DFT results

With mBEEF, we obtain for Ti3Mo2Si3C8 (P3m1) an electronic DOS in a window of about ±0.4 eV centered on the Fermi energy of 0.322 states/eV per atom.

Calculations on La₃Rh₂PtSn₃ (P31m, trigonal) with WC yield an electronic DOS in a window of about ±0.4 eV centered on the Fermi energy of 0.533 states/eV per atom.

Calculations on Zn substituting for Si (Zn_Si) in HfWSi (Pnma, orthorhombic) (1 out of 8) with DFT-LDA yield an electronic DOS in a window of about ±0.4 eV centered on the Fermi energy of 0.331 states/eV per atom.

With TM, we obtain for Pt substituting for Ni (Pt_Ni) in Mo₇Ni (Im-3m, cubic) (1 out of 4) an electronic DOS in a window of about ±0.4 eV centered on the Fermi energy of 0.889 states/eV per atom.

With DFT (PBEsol), we obtain for TiAg2F8 (P-3m1) an electronic DOS in a window of about ±0.4 eV centered on the Fermi energy of 0.189 states/eV per atom.

In experiments on MnGaGe (P4/nmm), the ordered moment is 1.66 μB (Cu2Sb type, for Mn, M(I) site). Calculations on MnGaGe (P4/nmm) with r2SCAN meta-GGA yield an electronic DOS in a window of about ±0.4 eV centered on the Fermi energy of 0.455 states/eV per atom, a spin polarization P close to the Fermi level of -21.29 % and a maximum atom-resolved spin moment of 3.369 μ_B.

Calculations on Ca₃ZrTa₃N₈ (R-3m, rhombohedral) with r2SCAN meta-GGA yield an electronic DOS in a window of about ±0.4 eV centered on the Fermi energy of 0.150 states/eV per atom.

With TASK, we obtain for a neutral Te vacancy (site 5 of 5) in Mo2V2S3Te5 (P3m1) (36-atom cell) an electronic DOS in a window of about ±0.4 eV centered on the Fermi energy of 0.177 states/eV per atom, a spin polarization P close to the Fermi level of 45.88 %, a total spin magnetic moment of the cell of 8.116 μ_B and a maximum atom-resolved spin moment of 2.030 μ_B.

Calculations on a neutral vacant C site (Va_C) (site 2 of 3) in Zr₇C₃N₄ (Cm, monoclinic) (42-atom host supercell) with r2SCAN meta-GGA yield an electronic DOS in a window of about ±0.4 eV centered on the Fermi energy of 0.258 states/eV per atom.

Calculations on Cu substituting for V in B2 VRu (Pm-3m) (12.5% Cu) with DFT (PBEsol) yield an electronic DOS in a window of about ±0.4 eV centered on the Fermi energy of 1.137 states/eV per atom.

With optB88-vdW, we obtain for ZrTa2Si2 (P4/mbm) an electronic DOS in a window of about ±0.4 eV centered on the Fermi energy of 0.347 states/eV per atom.

With SOGGA11, we obtain for Hf substituting for Co (Hf_Co) in Heusler MnCo₂Si (Fm-3m, cubic) (1 out of 16) an electronic DOS in a window of about ±0.4 eV centered on the Fermi energy of 0.591 states/eV per atom, a spin polarization P close to the Fermi level of 3.54 %, a total spin magnetic moment of the cell of 38.63 μ_B and a maximum atom-resolved spin moment of 2.944 μ_B.